According to DD-RSH-CAM, an aluminum interstitial defect in tetragonal perovskite BaTiO3 (remark: the perfect host is probably unstable at 0 K; a lower state may be missing; this method missed its lab check) has an E_CBM - E(3+/2+) of 0.26 eV.
At the DD-PBE0 level, one Cl atom replacing one O atom in a-InGaZnO4 cooled at a rate of 270 K ps⁻¹ (O site, original bond lengths Ga–O 1.87 Å, Zn–O 2.03 and 2.05 Å, In–O 2.26 Å) (remark: a learned potential made the glass; not checked against measurements; one site in one model; one of its charges may have a lower form; includes a lasting rearrangement of the glass) shows an E_CBM - E(+/-) of 0.05 eV.
At the HSE06 (relaxed in HSE06) level, interstitial O in amorphous In-Ga oxide (In:Ga = 3:1) (at a site where it rests at charge 0 as a peroxide ion, with O bonded to In at 2.09 Å, In at 2.23 Å, and O bonded to In at 2.20 Å, In at 2.22 Å) (remark: a learned potential made the glass; not checked against measurements, and a related check on crystals missed; the RPA puts such levels lower in energy; one site in one model) shows an E_CBM - E(0/2-) of 0.60 eV.
According to DFT-HSE06, the N_O defect in a-In-Ga-O (In/Ga = 1/5) (averaged across sites) (remark: a learned potential made the glass; not checked against measurements, and a related check on crystals missed; a single hole may be bound too weakly) has a donor ionization energy (+/0) of 1.28 eV, an E_CBM - E(0/-) of 1.14 eV, an E(+/0) - E_VBM of 1.86 eV and an acceptor ionization energy (0/-) of 2.01 eV.
According to DD-PBE0, a V_O filled by one H in amorphous In-La-O, In:La = 5:1 (averaged across sites) (remark: a learned potential made the glass; not checked against measurements; some of its traps are shallow in r2SCAN, and may ionise in a larger cell) has an E_CBM - E(+/-) of -0.50 eV and an energy separation EC − ET for the +1/-1 transition, each charge state having made any downhill hop of -0.64 eV.
According to DFT-HSE06, hydrogen interstitial (H_i) in amorphous In-Sn oxide with In:Sn = 5:1 (averaged across sites) (remark: a learned potential made the glass; not checked against measurements; the RPA puts such levels lower in energy) has a conduction band minimum minus the (+1/-1) transition level (hydride centers only at charge -1) of -1.51 eV.
According to DFT-HSE06, interstitial O in amorphous In-Ga-Zn-O with an In:Ga:Zn atomic ratio of 1:3:6 (at a site where it relaxes in charge state 0 to a peroxide ion, with O–Zn bonds of 1.92, 1.95 and 2.24 Å on one O and 1.98 and 2.10 Å on the other) (remark: a learned potential made the glass; not checked against measurements, and a related check on crystals missed; the RPA puts such levels lower in energy; one site in one model; includes a lasting rearrangement of the glass) has an E_CBM - E(0/2-) of 1.44 eV.
According to DD-PBE0, interstitial O in amorphous In-Ga-Zn oxide (In:Ga:Zn = 2:3:1) (at a site where it rests at charge 0 as a peroxide ion, with O bonded to Ga at 1.90 Å, In at 2.16 Å, and O bonded to Ga at 1.94 Å, Zn at 2.18 Å) (remark: a learned potential made the glass; not checked against measurements, and a related check on crystals missed; a single hole may be bound too weakly; one site in one model; includes a lasting rearrangement of the glass) has an E_CBM - E(0/-) of 1.30 eV, an E_CBM - E(-/2-) of 2.31 eV, an acceptor ionization energy (0/-) of 2.31 eV and an E(-/2-) - E_VBM of 1.30 eV.
At the DFT-HSE06 level, oxygen vacancy in amorphous In–Ge–O (In:Ge = 5:1) (averaged over 9 O sites, each coordinated by 4 In) (remark: a learned potential made the glass; not checked against measurements; the RPA puts such levels lower in energy; some of its traps are shallow in r2SCAN, and may ionise in a larger cell; leaves out sites that trap nothing; at some sites another trap is over 1 eV lower) shows an E_CBM - E(2+/0) of -0.53 eV and an energy separation EC − ET for the +2/0 transition, each charge state having made any downhill hop of -0.67 eV.
At the DD-PBE0 level, Cl on O's site in amorphous In-Ga-Zn oxide (In:Ga:Zn = 1:1:4) (at an O site originally bonded to Zn at 1.91 Å, Zn at 1.92 Å, In at 2.08 Å) (remark: a learned potential made the glass; not checked against measurements; one site in one model; one of its charges may have a lower form; includes a lasting rearrangement of the glass) shows an E_CBM - E(+/-) of -0.44 eV.
According to DD-RSH-CAM, hafnium incorporated on the germanium sublattice in α-GeSe (remark: spin-orbit coupling matters here, and is left out; a less sure level; less sure for a partly filled d or f shell) has a donor ionization energy (+/0) of 0.19 eV.
At the HSE06 (relaxed in HSE06) level, interstitial H in amorphous In2O3 (in cells of 150 atoms) (model 2 (150 atoms/cell)) (remark: a learned potential made the glass; not checked against measurements; the RPA puts such levels lower in energy) shows a (+1/-1) transition level below the conduction band minimum (most stable site for each charge state, hydride only for charge -1) of -1.46 eV and a +1/-1 transition level depth below the conduction band edge, from the global-minimum site of each charge state of -1.34 eV.
At the DD-RSH-CAM level, lanthanum incorporated on the lithium sublattice in LiNbO3-type LiTaO3 (remark: less sure for a partly filled d or f shell) shows an E_CBM - E(2+/+) of 0.66 eV.
According to HISS, the N_O defect in a-Ga-Zn-O (Ga/Zn = 1/2) (O site with d(O–Ga) = 1.85 Å and d(O–Zn) = 2.01, 2.01, 2.10 Å in the defect-free cell) (remark: a learned potential made the glass; not checked against measurements, and a related check on crystals missed; one site in one model; may include the glass's own relaxation) has an E_CBM - E(+/-) of 2.07 eV and an E(+/-) - E_VBM of 1.63 eV.
According to HISS, a V_O filled by one H in amorphous In-Si-O, In:Si = 14:1 (averaged across sites) (remark: a learned potential made the glass; not checked against measurements; some of its traps are shallow in r2SCAN, and may ionise in a larger cell; leaves out sites that trap nothing; at some sites another trap is over 1 eV lower) has an E_CBM - E(+/-) of -0.79 eV and an energy separation EC − ET for the +1/-1 transition, each charge state having made any downhill hop of -0.95 eV.
According to DFT-HSE06, gallium incorporated on the tantalum sublattice in Aurivillius-phase SrBi2Ta2O9 [Cmc2_1] (remark: the host's gap is unsure) has an E_CBM - E(2+/+) of 3.15 eV, a donor ionization energy (+/0) of 2.72 eV, an E(0/2-) - E_VBM of 1.05 eV and an E_CBM - E(0/2-) of 2.70 eV.
According to HISS, interstitial O in amorphous In-Ga-Zn-O with an In:Ga:Zn atomic ratio of 1:2:1 (where the defect of charge 0 is a peroxide species, first O coordinated to Ga at 1.87 Å and Zn at 2.22 Å, second to Zn at 1.96 Å and In at 2.15 Å) (remark: a learned potential made the glass; not checked against measurements, and a related check on crystals missed; a single hole may be bound too weakly; one site in one model; includes a lasting rearrangement of the glass) has an E_CBM - E(0/-) of 1.32 eV, an E_CBM - E(-/2-) of 1.91 eV, an acceptor ionization energy (0/-) of 2.45 eV and an E(-/2-) - E_VBM of 1.86 eV.
At the HISS level, oxygen interstitial (O_i) in amorphous In-Zn oxide with In:Zn = 2:1 (site where the 0 charge state forms a peroxide anion, each O coordinated to two In, at 2.21 and 2.37 Å for one O and 2.18 and 2.18 Å for the other) (remark: a learned potential made the glass; not checked against measurements, and a related check on crystals missed; one site in one model; includes a lasting rearrangement of the glass) shows an E_CBM - E(0/2-) of 1.07 eV and an E(0/2-) - E_VBM of 1.76 eV.
According to DD-PBE0, the N_O defect in a-Ga-Zn-O (Ga/Zn = 5/1) (O site, originally CN = 3 with r(O–Ga) = 1.84, 1.86, 2.01 Å) (remark: a learned potential made the glass; not checked against measurements, and a related check on crystals missed; a single hole may be bound too weakly; one site in one model; may include the glass's own relaxation) has an E_CBM - E(0/-) of 1.70 eV and an acceptor ionization energy (0/-) of 3.18 eV.
According to DD-PBE0, hydrogen interstitial (H_i) in amorphous In-W oxide with In:W = 5:1 (model 1 (165 atoms/cell)) (remark: a learned potential made the glass; not checked against measurements) has a (+1/-1) transition level below the conduction band minimum (most stable site for each charge state, hydride only for charge -1) of -0.34 eV and a +1/-1 transition level depth below the conduction band edge, from the global-minimum site of each charge state of 0.13 eV.
According to DD-PBE0, fluorine substituting for oxygen in amorphous indium gallium zinc oxide (In:Ga:Zn = 2:1:2) (averaged across sites) (remark: a learned potential made the glass; not checked against measurements; some sites trap no further electrons; some of its traps are shallow in r2SCAN, and may ionise in a larger cell) has an E_CBM - E(+/-) of -0.65 eV.
According to DFT-r2SCAN, hydrogen interstitial (H_i) in amorphous Sn-Zn oxide with Sn:Zn = 1:2 (model 5 (154 atoms/cell)) (remark: a learned potential made the glass; not checked against measurements; the RPA puts such levels lower in energy) has a (+1/-1) transition level below the conduction band minimum (most stable site for each charge state, hydride only for charge -1) of -0.88 eV and a +1/-1 transition level depth below the conduction band edge, from the global-minimum site of each charge state of -0.29 eV.
At the HISS level, oxygen interstitial (O_i) in amorphous Ga-Zn oxide with Ga:Zn = 2:1 (at a site where it rests at charge 0 as a peroxide ion, with O bonded to Ga at 1.90 Å, and O bonded to Zn at 2.05 Å, Zn at 2.08 Å, Ga at 2.19 Å) (remark: a learned potential made the glass; not checked against measurements, and a related check on crystals missed; a single hole may be bound too weakly; one site in one model; includes a lasting rearrangement of the glass) shows an E_CBM - E(0/-) of 1.41 eV, an E_CBM - E(-/2-) of 1.99 eV, an acceptor ionization energy (0/-) of 2.71 eV and an E(-/2-) - E_VBM of 2.12 eV.
At the HSE06 (relaxed in HSE06) level, interstitial O in amorphous Ga2O3 (at a site where it rests at charge 0 as a peroxide ion, with O bonded to Ga at 2.14 Å, Ga at 2.16 Å, and O bonded to Ga at 1.84 Å) (remark: a learned potential made the glass; not checked against measurements, and a related check on crystals missed; one site in one model; a lower form of another sort isn't counted) shows an E_CBM - E(0/-) of 1.23 eV, an E_CBM - E(-/2-) of 2.41 eV, an acceptor ionization energy (0/-) of 2.41 eV and an E(-/2-) - E_VBM of 1.23 eV.
According to DFT-r2SCAN, the F_O defect in a-In-Zn-O (In/Zn = 1/2) (site: O, original bond lengths: O–Zn 1.96 and 2.03 Å, O–In 2.06 and 2.46 Å) (remark: a learned potential made the glass; not checked against measurements; one site in one model; one of its charges may have a lower form; in a larger cell the conduction band may take its electrons) has an E_CBM - E(+/-) of -1.09 eV.
According to DFT-HSE06, lithium incorporated on the molybdenum sublattice in 2H-MoS2 [P6_3/mmc] (remark: a lower state may be missing) has an E_CBM - E(-/2-) of 0.47 eV.
According to DFT-HSE06, interstitial H in amorphous In-Mg oxide (In:Mg = 5:1) (145-atom sample no. 4) (remark: a learned potential made the glass; not checked against measurements; the RPA puts such levels lower in energy) has a (+1/-1) transition level below the conduction band minimum (most stable site for each charge state, hydride only for charge -1) of -1.18 eV and a +1/-1 transition level depth below the conduction band edge, from the global-minimum site of each charge state of -0.77 eV.
According to HISS, a V_O filled by one H in amorphous Ga-Sn-O, Ga:Sn = 1:1 (averaged across sites) (remark: a learned potential made the glass; not checked against measurements; some of its traps are shallow in r2SCAN, and may ionise in a larger cell; at some sites another trap is over 1 eV lower) has an E_CBM - E(+/-) of -0.22 eV and an energy separation EC − ET for the +1/-1 transition, each charge state having made any downhill hop of -0.39 eV.
At the DFT-r2SCAN level, N on O's site in amorphous In-Ga-Zn oxide (In:Ga:Zn = 5:1:6) (at an O site originally bonded to Ga at 1.82 Å, Zn at 1.85 Å, In at 2.06 Å) (remark: a learned potential made the glass; not checked against measurements, and a related check on crystals missed; a single hole may be bound too weakly; one site in one model) shows a donor ionization energy (+/0) of 0.26 eV, an E_CBM - E(0/-) of 0.16 eV and an E(+/0) - E_VBM of 0.63 eV.
According to DFT-HSE06, interstitial O in amorphous In-Ga-Zn oxide (In:Ga:Zn = 3:2:1) (at a site where it rests at charge 0 as a peroxide ion, with O bonded to In at 2.11 Å, In at 2.34 Å, In at 2.56 Å, and O bonded to In at 2.17 Å, In at 2.26 Å, In at 2.31 Å) (remark: a learned potential made the glass; not checked against measurements, and a related check on crystals missed; a single hole may be bound too weakly; one site in one model; a lower form exists; includes a lasting rearrangement of the glass) has an E_CBM - E(-/2-) of 1.18 eV and an E(-/2-) - E_VBM of 1.32 eV.
According to DFT-HSE06, oxygen interstitial (O_i) in amorphous Ga-Zn oxide with Ga:Zn = 1:1 (site that relaxes to a peroxide ion in charge state 0, with one O bonded to two Ga at 1.92 and 1.93 Å and the second O to two Zn at 2.04 and 2.13 Å) (remark: a learned potential made the glass; not checked against measurements, and a related check on crystals missed; a single hole may be bound too weakly; one site in one model; may include the glass's own relaxation; a lower form of another sort isn't counted) has an E_CBM - E(0/-) of 0.96 eV and an acceptor ionization energy (0/-) of 1.87 eV.
At the DFT-HSE06 level, a silicon interstitial defect in ordered In0.125Al0.875N [Cm] (ordered alloy) (remark: a lower state may be missing; not converged with the cell's size; the host's gap may be too narrow; this method missed its lab check) shows an E_CBM - E(0/-) of 0.93 eV.